Simulation summary

B1 MgTe / PBEsol / isotropic shear modulus μ (Hill approximation) 33.16 GPa / VRH Young's modulus 81.58 GPa / ν$_{VRH}$ 0.230 / v$_L$ (polycrystal) 4.395 km s⁻¹ / v$_t$ (polycrystal) 2.602 km s⁻¹ / θ$_D$ from the mean sound velocity 290.6 K
Y3Sc2InN6 [Cm] / SevenNet-0 (machine-learned potential) / isotropic shear modulus μ (Hill approximation) 83.14 GPa / VRH Young's modulus 212.8 GPa / ν$_{VRH}$ 0.280 / v$_L$ (polycrystal) 6.892 km s⁻¹ / v$_t$ (polycrystal) 3.813 km s⁻¹ / θ$_D$ from the mean sound velocity 531.9 K
InGaAlN$_3$ [Cm] / PET-OMat-S+D3(BJ) (machine-learned potential) / isotropic shear modulus μ (Hill approximation) 86.39 GPa / VRH Young's modulus 219.9 GPa / ν$_{VRH}$ 0.273 / hardness (Vickers, empirical estimate) 13.04 GPa / v$_L$ (polycrystal) 7.008 km s⁻¹ / v$_t$ (polycrystal) 3.918 km s⁻¹
MgCdZn$_2$O$_4$ [P1] / MACE-MPA-0 (machine-learned potential) / isotropic shear modulus μ (Hill approximation) 26.66 GPa / VRH Young's modulus 73.22 GPa / highest phonon frequency at q = 0 for the cell used in the calculation 558.1 cm⁻¹ / configurational energy (Amm2 ordering taken as zero) -4.324 meV per atom / ν$_{VRH}$ 0.373 / v$_L$ (polycrystal) 5.183 km s⁻¹
TaCuAl$_{10}$ [R-3] / EAM (force field) / isotropic shear modulus μ (Hill approximation) 23.28 GPa / VRH Young's modulus 63.84 GPa / elastic constant C$_{11}$ 132.2 GPa / elastic constant C$_{12}$ 77.56 GPa / elastic constant C$_{13}$ 53.68 GPa / elastic constant C$_{33}$ 116.4 GPa
Zr3Mn3Sn2 [P-6m2] / MACE-MPA-0 (machine-learned potential) / isotropic shear modulus μ (Hill approximation) 17.19 GPa / VRH Young's modulus 47.41 GPa / elastic constant C$_{11}$ 88.79 GPa / elastic constant C$_{12}$ 72.40 GPa / elastic constant C$_{13}$ 40.92 GPa / elastic constant C$_{33}$ 103.5 GPa
NaLiTa$_2$O$_6$ [R3] / MACE-MPA-0 (machine-learned potential) / isotropic shear modulus μ (Hill approximation) 70.67 GPa / VRH Young's modulus 172.7 GPa / elastic constant C$_{11}$ 200.6 GPa / elastic constant C$_{12}$ 41.05 GPa / elastic constant C$_{13}$ 60.78 GPa / elastic constant C$_{33}$ 206.3 GPa
Cd$_2$SeTe [P3m1] / bond-order (force field) / isotropic shear modulus μ (Hill approximation) 17.90 GPa / VRH Young's modulus 47.20 GPa / elastic constant C$_{11}$ 66.01 GPa / elastic constant C$_{12}$ 35.76 GPa / elastic constant C$_{13}$ 28.02 GPa / elastic constant C$_{33}$ 74.80 GPa
AgNi [P3m1] / EAM (force field) / isotropic shear modulus μ (Hill approximation) 37.36 GPa / VRH Young's modulus 101.2 GPa / elastic constant C$_{11}$ 163.3 GPa / elastic constant C$_{12}$ 97.23 GPa / elastic constant C$_{13}$ 79.88 GPa / elastic constant C$_{33}$ 200.6 GPa
Sc2AlP3 [Immm] / PET-OMat-S (machine-learned potential) / isotropic shear modulus μ (Hill approximation) 58.22 GPa / VRH Young's modulus 144.6 GPa
Cu$_2$ScGaO$_4$ [P-3m1] / PBEsol / isotropic shear modulus μ (Hill approximation) 50.18 GPa / VRH Young's modulus 135.8 GPa / elastic constant C$_{11}$ 215.7 GPa / elastic constant C$_{12}$ 80.64 GPa / elastic constant C$_{13}$ 109.0 GPa
ZrO2 [P42/nmc] / PBEsol / isotropic shear modulus μ (Hill approximation) 76.81 GPa / VRH Young's modulus 203.1 GPa / elastic constant C$_{11}$ 372.6 GPa / elastic constant C$_{12}$ 223.3 GPa / elastic constant C$_{13}$ 65.36 GPa; vs measured: Young's modulus = 200 GPa (tetragonal, ceramic); ZrO2 (phase not stated): shear modulus = 95 GPa (ceramic, 298 K, dense, CaO-stabilised)
Ga$_8$P$_3$NAs$_4$ [R3m] / MACE-MPA-0 (machine-learned potential) / isotropic shear modulus μ (Hill approximation) 36.68 GPa / VRH Young's modulus 94.36 GPa / elastic constant C$_{11}$ 129.5 GPa / elastic constant C$_{12}$ 48.49 GPa / elastic constant C$_{13}$ 41.83 GPa / elastic constant C$_{33}$ 138.9 GPa
TiCo$_2$PdSi$_8$ [P4/mmm] / MACE-MPA-0 (machine-learned potential) / isotropic shear modulus μ (Hill approximation) 49.75 GPa / VRH Young's modulus 133.7 GPa / elastic constant C$_{11}$ 189.2 GPa / elastic constant C$_{12}$ 93.57 GPa / elastic constant C$_{13}$ 131.5 GPa / elastic constant C$_{33}$ 211.1 GPa
ZrNb$_5$C$_6$ [C2/m] / MACE-MPA-0 (machine-learned potential) / isotropic shear modulus μ (Hill approximation) 178.3 GPa / VRH Young's modulus 451.1 GPa / ν$_{VRH}$ 0.265 / v$_L$ (polycrystal) 8.655 km s⁻¹ / v$_t$ (polycrystal) 4.894 km s⁻¹ / θ$_D$ from the mean sound velocity 714.4 K
Ni$_4$GeSi$_3$ [P2$_1$] / SevenNet-l3i5 (machine-learned potential) / isotropic shear modulus μ (Hill approximation) 27.54 GPa / VRH Young's modulus 78.36 GPa
NiIn$_2$SnO$_6$ [P-6m2] / PET-OMat-S (machine-learned potential) / isotropic shear modulus μ (Hill approximation) 20.98 GPa / VRH Young's modulus 60.15 GPa / elastic constant C$_{11}$ 181.1 GPa / elastic constant C$_{12}$ 176.0 GPa / elastic constant C$_{13}$ 107.4 GPa / elastic constant C$_{33}$ 213.8 GPa
ScSb$_3$Se$_4$Te$_2$ [R3m] / PET-OMat-S+D3(BJ) (machine-learned potential) / isotropic shear modulus μ (Hill approximation) 19.95 GPa / VRH Young's modulus 50.64 GPa / ν$_{VRH}$ 0.269
SnAs [Fm-3m], on the lattice of SnP / PET-MAD-S 1.6 (machine-learned potential) / isotropic shear modulus μ (Hill approximation) 38.20 GPa / VRH Young's modulus 102.8 GPa / elastic constant C$_{11}$ 225.2 GPa / elastic constant C$_{12}$ 53.69 GPa / elastic constant C$_{44}$ 20.67 GPa / ν$_{VRH}$ 0.345
CdZnTe$_2$ [P3m1] / PET-OMAD-S+D3(BJ) (machine-learned potential) / isotropic shear modulus μ (Hill approximation) 17.81 GPa / VRH Young's modulus 47.64 GPa / elastic constant C$_{11}$ 71.47 GPa / elastic constant C$_{12}$ 39.98 GPa / elastic constant C$_{13}$ 30.58 GPa / elastic constant C$_{33}$ 94.91 GPa
Fe2CoNi5 [Pmmm] / EAM (force field) / isotropic shear modulus μ (Hill approximation) 66.79 GPa / VRH Young's modulus 175.9 GPa / ν$_{VRH}$ 0.317 / v$_L$ (polycrystal) 5.360 km s⁻¹ / v$_t$ (polycrystal) 2.777 km s⁻¹ / θ$_D$ from the mean sound velocity 414.6 K
Fe$_3$PtNi$_2$ [P4/mmm] / PET-OMat-S (machine-learned potential) / isotropic shear modulus μ (Hill approximation) 90.87 GPa / VRH Young's modulus 231.8 GPa / elastic constant C$_{11}$ 334.0 GPa / elastic constant C$_{12}$ 39.89 GPa / elastic constant C$_{13}$ 132.6 GPa / elastic constant C$_{33}$ 271.6 GPa
CsCl-type LuHg / MACE-MPA-0 (machine-learned potential) / isotropic shear modulus μ (Hill approximation) 29.89 GPa / VRH Young's modulus 78.64 GPa / elastic constant C$_{11}$ 97.09 GPa / elastic constant C$_{12}$ 57.97 GPa / elastic constant C$_{44}$ 39.72 GPa / ν$_{VRH}$ 0.315
MgZnSi2O6 [R3] / SevenNet-l3i5 (machine-learned potential) / isotropic shear modulus μ (Hill approximation) 91.57 GPa / VRH Young's modulus 235.9 GPa / elastic constant C$_{11}$ 398.2 GPa / elastic constant C$_{12}$ 151.4 GPa / elastic constant C$_{13}$ 74.03 GPa / elastic constant C$_{33}$ 308.9 GPa